Simulation summary

Formula  Symmetry  Method  G_VRH [GPa]  Aggregate Young's modulus Y (VRH) [GPa]  Elastic stiffness coefficient c11 [GPa]  Elastic stiffness coefficient c12 [GPa]  Elastic stiffness coefficient c13 [GPa]  Elastic stiffness coefficient c33 [GPa]
Zr₃In₂Ga₃  P6̄m2, No. 187  PET-OMat-S (machine-learned potential)  26.27  70.27  90.64  58.89  54.60  140.0